Formula  Symmetry  System  Method  Result
Ni8N  Fm-3m  (111) surface, 16.4 Å film  r²SCAN  workfunction 5.1 eV
Hf2RhAu3  No. 99  -  r²SCAN  E_f -0.7 eV/atom
(11-20) Al2AsSb surface  No. 156  4.2 Å film  PET-OMat-S+D3(BJ) (machine-learned potential)  surface energy σ 0.7 J m-2
Co2PdNi  I-4m2  -  GGA-PBEsol  stiffness matrix element C12 185.4 GPa; stiffness matrix element C13 182.0 GPa; stiffness matrix element C33 315.7 GPa; stiffness matrix element C44 140.4 GPa; highest spin moment of any atom 1.816 μB; Poisson's ratio νH in the Hill approximation 0.306